DFT results

| formula | case | method | remark | result |
|---|---|---|---|---|
| clean Cu(111) | (2,4-dimethylpentadienyl)(ethylcyclopentadienyl)ruthenium adsorbed on a full inhibitor layer of acetic acid (bound by AcOH → C2H3O2* + ½ H2; 6.7 per nm²), 1.48 nm² slab cell, gas phase at 10 Pa | transition-state theory on rev-vdW-DF2//r2SCAN+rVV10 | not checked against measurements; with estimated vibrations | log10 of the equilibrium fractional coverage by the intact molecule at 250 °C, ignoring reactions -12.2 |
| a-Al2O3 slab with 7.2 surface OH per nm² | reaction acetone → acetone* (bound by its C and its O, with one of the surface's OH pulled off it and onto the C in the product's settled form), 1.11 nm² slab cell, gas phase at 10 Pa | transition-state theory on r2SCAN+rVV10 | this method missed its lab check on sticking probabilities; a lower path may exist; one patch of a glass that a learned potential made; the slab has a lower form | log10 of the rate constant of the reverse reaction in s⁻¹ at 250 °C 6.7 |
| amorphous HfO2 with 6.7 OH per nm² | tris(cyclopentadienyl)lanthanum adsorbed on a full inhibitor layer of (dimethylamino)trimethylsilane (bound by SiMe3(NMe2) + H* → SiC3H9* + C2H7N; 2.5 per nm²), 1.19 nm² cell | transition-state theory on HSE06-D3(BJ)//r2SCAN+rVV10 | not checked against measurements; one patch of a glass that a learned potential made; with estimated vibrations | E_a(molecular desorption, 250 °C) in the Arrhenius rate law 1.12 eV; common logarithm of k_des in s⁻¹ for the molecularly adsorbed species leaving intact at 150 °C 4.2; common logarithm of k_des in s⁻¹ for the molecularly adsorbed species leaving intact at 250 °C 6.7; common logarithm of k_des in s⁻¹ for the molecularly adsorbed species leaving intact at 350 °C 8.5 |
| clean Mo(110) | reaction Mo(CO)6 → Mo(CO)5* + CO* at a full inhibitor layer of butyltrihydroxysilane (bound by Si(nBu)(OH)3 → SiC4H11O3* + ½ H2; 5.2 per nm²), in-plane cell area 1.54 nm² | r2SCAN+rVV10 | not checked against measurements; an inhibitor lifts off the surface, over an unknown barrier; from a constrained structure, not a true saddle; includes a rearrangement of the surface; other bonds change too; the inhibitors move aside, over an unknown barrier; the reference layer relaxed to a lower form | E_TS − E(separated reactants) 6.38 eV; E_TS − E_IS, with the adsorbed state as initial state (IS) 6.77 eV; E_TS(inhibited) − E_TS(uninhibited), each at its best site 11.69 eV |
| clean W(110) | reaction MoO2(acac)2 → C10H13MoO6* + H* (by C-H scission; MoO2(acac)2 = bis(acetylacetonato)dioxomolybdenum) at a full inhibitor layer of aniline (bound by aniline → C6H6N* + ½ H2; 2.7 per nm²), in-plane cell area 1.48 nm² | r2SCAN+rVV10 | not checked against measurements; a product has no bond to the surface, and might desorb | ΔE, separated reactants → adsorbed products -1.27 eV |
| Si(100)(2×1) saturated with one OH/H pair per dimer (all OH on one side of the row) | reaction O-H* + MoCl5 → O-MoCl4* + HCl, in-plane cell area 1.18 nm² | optB88-vdW//r2SCAN+rVV10 | r2SCAN+rVV10 missed its lab check on barriers; a lower, reacted state exists; includes a surface proton's move; other bonds change too | E_TS − E_IS, with the adsorbed state as initial state (IS) 0.69 eV |
| bare TiN(100) surface | reaction [C8H17S]* + MoO2Cl2 → Cl* + [C8H17S]MoO2Cl* at a full inhibitor layer of 1-octanethiol (bound by OctSH → C8H17S* + ½ H2; 5.6 per nm²), less one molecule per cell,, in-plane cell area 1.78 nm² | rev-vdW-DF2//r2SCAN+rVV10 | not checked against measurements; the reference layer relaxed to a lower form; the top may be a constrained point on the way into the layer; the top of the way in, as none of the reaction's own was located | E_TS − E(separated reactants) 0.15 eV |
| clean Ru(0001) | reaction [C6H5FN]* + Ru(tmm)(CO)3 → [C6H5FN]Ru(tmm)(CO)2* + CO (Ru(tmm)(CO)3 = tricarbonyl(trimethylenemethane)ruthenium) at a full inhibitor layer of FC6H4NH2 (bound by FC6H4NH2 → C6H5NF* + ½ H2; 2.5 per nm²), 1.57 nm² slab cell, gas phase at 10 Pa | transition-state theory on rev-vdW-DF2//r2SCAN+rVV10 | not checked against measurements; an unconfirmed saddle; with estimated vibrations | log10 of the net rate per site in s⁻¹ at 150 °C, for this reaction in the absence of competing ones -13.1; log10 of the net rate per site in s⁻¹ at 250 °C, for this reaction in the absence of competing ones -10.8; log10 of the net rate per site in s⁻¹ at 350 °C, for this reaction in the absence of competing ones -9.3 |
| β-Si3N4(0001) with 6.0 OH and 6.0 NH per nm², carrying the product of O-H* + Ru(PhEt)(Et-chd) → O-Ru(PhEt)(Et-chd·H)* | H2 adsorbed, in-plane cell area 1.50 nm² | r2SCAN+rVV10 | not checked against measurements; the slab has a lower form | E_ads of the molecule (negative = bound) -0.08 eV |
| a-SiO2 slab with 4.1 surface OH per nm² | reaction O-[C10H23Si]* + Hf(NMe2)4 → O-Hf(NMe2)3* + [C10H23Si]NMe2 (Hf(NMe2)4 = tetrakis(dimethylamido)hafnium) at a full inhibitor layer of (dimethylamino)dimethyl(octyl)silane (bound by SiMe2(nOct)(NMe2) + H* → SiC10H23* + C2H7N; 2.8 per nm²), 1.45 nm² slab cell, gas phase at 10 Pa | transition-state theory on r2SCAN+rVV10 | not checked against measurements; one patch of a glass that a learned potential made; the slab has a lower form; with estimated vibrations | log10 of the net rate per site in s⁻¹ at 150 °C, for this reaction in the absence of competing ones -28.4; log10 of the net rate per site in s⁻¹ at 250 °C, for this reaction in the absence of competing ones -24.0; log10 of the net rate per site in s⁻¹ at 350 °C, for this reaction in the absence of competing ones -21.0 |
| amorphous Ta2O5 at an OH density of 4.7 per nm² with adsorbed Mo(cht)(CO)2*, formed by loss of CO from Mo(cht)(CO)3 | H2 adsorbed, in-plane cell area 1.27 nm² | r2SCAN+rVV10 | not checked against measurements; one patch of a glass that a learned potential made; the slab has a lower form | E_ads of the molecule (negative = bound) -0.14 eV |
| hydroxylated (0001) surface of wurtzite ZnO with 5.6 bridging OH groups per nm² | reaction O-[C3H9Si]* + HfCl4 → O-HfCl3* + [C3H9Si]Cl at a full inhibitor layer of (dimethylamino)trimethylsilane (bound by SiMe3(NMe2) + H* → SiC3H9* + C2H7N; 2.8 per nm²), in-plane cell area 1.44 nm² | rev-vdW-DF2//r2SCAN+rVV10 | not checked against measurements; the polar slab has an unscreened field | ΔE, separated reactants → separated products -1.40 eV |
| hydroxylated m-ZrO2(-111) with 4.5 bridging OH/nm² | reaction O-H* + Zr(NMe2)4 → O-Zr(NMe2)3* + HNMe2 (Zr(NMe2)4 = tetrakis(dimethylamido)zirconium) at a full inhibitor layer of butanethiol (bound by BuSH + OH* → C4H9S* + H2O; 3.0 per nm²), less one molecule per cell,, 1.33 nm² slab cell, gas phase at 10 Pa | transition-state theory on rev-vdW-DF2//r2SCAN+rVV10 | not checked against measurements; an unconfirmed saddle; other bonds change too; with estimated vibrations | log10 of the net rate per site in s⁻¹ at 150 °C, for this reaction in the absence of competing ones 0.0; log10 of the net rate per site in s⁻¹ at 250 °C, for this reaction in the absence of competing ones -1.6; log10 of the net rate per site in s⁻¹ at 350 °C, for this reaction in the absence of competing ones -2.6 |